{"compound": "ZrTiSi2N4O2", "space_group": "P1", "method": "GGA-PBEsol", "remark": "doubtful: the cell and its end members may not have kept one structure", "energy of mixing from TiSiN2O and ZrSiN2O in the Cc structure [meV/atom]": 11.17}